Computed values

When BiGaO$_{3}$ [Cm] is calculated with r2SCAN, the electron density-of-states effective mass is 0.39 m₀, the effective density of states in the conduction band at 300 K is 6.2e+18 per cm³, the energy offset of the second conduction band from the first is 2.33 eV, the hole effective mass is 1.1 m₀, the valence-band density-of-states effective mass is 2.2 m₀ and the effective density of states in the valence band at 300 K is 8.3e+19 per cm³.
When Mn$_{4}$Co$_{2}$GeSi [P-4m2] is calculated with r2SCAN, the unscreened Drude ħω_p is 2.27 eV, the lowest volume plasmon energy E$_{p}$ is 18.62 eV, the solar absorptance α$_{s}$ (opaque) is 44 %, the light transmittance τ$_{v}$ of a 10 nm layer is 17 %, the width of the photon-energy range with hyperbolic dispersion is 0.00 eV and the average interband contribution to Im(ε) in the 800–2500 nm range is 32.
We ran r2SCAN+rVV10 shifted to the HSE06 gap on C$_{13}$H$_{12}$ClN$_{3}$O$_{3}$S [P-1] and found that its threshold energy for direct absorption of 1 per micrometer is 4.18 eV, its calculated absorption onset relative to the band gap is 0.02 eV, its threshold energy for direct absorption of 10 per micrometer is 4.23 eV, its direct contribution to the absorption coefficient at 589 nm is 0.00 per μm and its theoretical maximum power conversion efficiency of a 0.5 μm thick solar cell from direct absorption is 0.0 %.
We ran r2SCAN on In12Sn3Sb [P4/mmm] and found that its color coordinate L* is 94, its CIELAB red-green coordinate a* is 0.00, its CIELAB yellow-blue coordinate b* is 0.00 and its chroma C* is 0.00.
We ran r2SCAN on Ca$_{2}$Ni$_{5}$C$_{3}$ [P4/mbm] and found that its Ni 3d electron count per atom (filled states) is 8.8, its DOS-weighted average of E − E$_{F}$ over occupied Ni 3d states is -1.91 eV, its C 2p electron count per atom (filled states) is 3.5 and its DOS-weighted average of E − E$_{F}$ over occupied C 2p states is -5.22 eV.
When PdGaF$_{5}$ [Immm] is calculated with r2SCAN, the Pd 4d electron count per atom (filled states) is 8.2, the occupied Pd 4d band center relative to the valence band maximum is -1.72 eV, the Ga 4s electron count per atom (filled states) is 0.4, the occupied Ga 4s band center relative to the valence band maximum is -7.51 eV, the Ga 4p electron count per atom (filled states) is 0.5 and the occupied Ga 4p band center relative to the valence band maximum is -5.19 eV.
We ran r2SCAN on LaZn$_{3}$As$_{3}$ [Ama2] and found that its ΔE$_{f}$ is -0.71 eV atom⁻¹.
We ran r2SCAN on Sc4PdGe3 [Pmm2] and found that its R(450 nm) is 42 %, its R(550 nm) is 46 %, its R(633 nm) is 49 % and its R(650 nm) is 50 %.
When KCmCl$_{4}$ [P-1] is calculated with r2SCAN+rVV10, the total moment μ$_{tot}$ is 0.00 μB per formula unit.
When K$_{2}$MoBrCl$_{6}$ [P1] is calculated with r2SCAN+U+rVV10, the electron effective mass at 3° from [10−1] is 4.0 m₀, the electron effective mass at 10° from [111] is 11 m₀ and the electron effective mass m* along a direction tilted 20° from the reciprocal axis b* is 20 m₀.
We ran r2SCAN on Ag$_{2}$Au [Cm] and found that its elastic stiffness constant C$_{44}$ is 24.3 GPa, its elastic stiffness constant C$_{55}$ is 36.3 GPa, its elastic stiffness constant C$_{66}$ is 25.1 GPa, its elastic stiffness constant C$_{15}$ is -11.8 GPa, its elastic stiffness constant C$_{25}$ is 9.0 GPa and its elastic stiffness constant C$_{35}$ is 2.6 GPa.
We ran r2SCAN on HfB [Cmcm] and found that its ΔE$_{f}$ is -0.78 eV atom⁻¹. As measured, HfB (phase not stated) has a formation enthalpy of -47 kcal/mol, or -1.02 eV/atom (298 K).